First-principles data

| compound | space group | system | theory | remark | result |
|---|---|---|---|---|---|
| monoclinic Ga2O3 | - | interstitial Zn atom (Zn_i) | DD-RSH-CAM | - | nearest-neighbor Zn-O distance (charge state +2) 1.83 angstrom |
| C-type O3Y2 | - | interstitial Zn atom (Zn_i) | r2SCAN meta-GGA | the guest may have taken a host atom's site | nearest-neighbor Zn-O distance (charge state -2) 2.35 angstrom |
| alpha-quartz SiO2 | P3221 | interstitial Zn | HSE06 hybrid DFT | - | nearest-neighbor Zn-O distance (charge state +2) 1.97 angstrom; nearest-neighbor Zn-O distance (charge state +1) 2.18 angstrom; nearest-neighbor Zn-O distance (charge state 0) 2.16 angstrom; nearest-neighbor Zn-Si distance (charge state -2) 2.32 angstrom |
| anatase O2Ti | - | Zn dopant on a Ti site (Zn_Ti) | HSE06 hybrid DFT | this charge state isn't settled | nearest-neighbor Zn-O distance (charge state -2) 2.02 angstrom; distance of the Zn atom from the lattice site, charge -2 0.00 angstrom |